formula	system	method	remark	minimum P-H distance [Å]	r(P-N) [Å]
gaseous PH2(hmds)⁻	doublet, in loosely held pieces, anion of: (bis(trimethylsilyl)amino)phosphine	ωB97X-D3(BJ)	the ion is at best metastable	1.420	2.601